DFT results

When the band of the antisymmetric C-H stretch of CH3 bonded to Si (6 modes per cell) at the reacting site before the step O-SiMe3* + AlCl3 → O-AlCl2* + SiMe3Cl (earlier: SiMe3(NMe2) binds at O-H and loses NMe2 as HNMe2) on α-cristobalite SiO2(101) with 4.9 single silanols per nm² (1.6 nm² cell) is calculated with rev-vdW-DF2 (remark: such values missed their lab check in r2SCAN+rVV10), the intensity-weighted harmonic frequency ΣI_iω_i/ΣI_i is 3010 cm^-1.